First-principles data

Q: What does optB88-vdW give for RuN<sub>2</sub> (space group Pnnm) (at p = 6 GPa)?
A: The DOS near E<sub>F</sub> (about ±0.2 eV) is 0.415 states/eV per atom.

Q: What does MS1 give for TaVCN (space group P63mc)?
A: The formation enthalpy is -0.73 eV per atom.

Task: estimate the r2SCAN+SOC result for ZrScN (space group P-6m2) (-0.75% (11-20) biaxial strain).
Answer: atomic volume 15.7 Å³/atom

Task: estimate the hybrid DFT (HSE06) result for CuNa<sub>4</sub>I<sub>5</sub> (space group Immm).
Answer: atomic volume 31.8 Å³/atom